Simulation summary

Ni2Al6O11 [P-3], elements: metals by r2SCAN+U → formation energy E_f of the most favorable swap defect between two different elements 0.39 eV